DFT results

[a mean-field microkinetic model on r²SCAN+rVV10//rev-vdW-DF2 (worse than guessing on published processes)] AB-type thermal ALD of Rh on Rh(111) (A = Rh(CO)2(EtCp), B = NH₃), doses: 10 Pa for 2 s then 100 Pa for 10 s, with 5 s purges (remark: this model missed its lab check; the model has no sink for the precursor's carbon, so any that stays limits growth; the slab's lower magnetic state isn't used; no growth of Rh, with solid C favoured; that may be false, as this functional puts deposition too far uphill; not yet steady): net growth per cycle (GPC) of Rh at 100 °C = 0.00 atoms/nm²